We ran r²SCAN on an O vacancy with added S near the interface of amorphous SiO2 on amorphous InGaZnO4 (model 2) (1.3 Å into the amorphous InGaZnO4 from interface 2) (remark: one site in one model; a lower structure may be missing; includes a wider rearrangement of the stack; its depth differs with its charge; not checked against measurements) and found that its energy required to remove the S atom to a free neutral atom at fixed defect charge +2 is 2.79 eV.
We ran r²SCAN on missing O atom with S added, near the boundary of amorphous Al₂O₃ on amorphous InGaZnO₄ (in the amorphous InGaZnO₄, 6.4 Å away from interface 1) (remark: one site in one model; the defect moves or rebonds away from this site; a lower structure may be missing; its depth differs with its charge; not checked against measurements) and found that its energy required to remove the S atom to a free neutral atom at fixed defect charge +2 is 1.65 eV, its binding energy of S relative to a free S atom (positive if bound), Fermi level at the VBM of amorphous InGaZnO₄ is 1.65 eV and its energy released on binding a free S atom, with the Fermi level at mid-gap of amorphous InGaZnO₄ is 1.65 eV.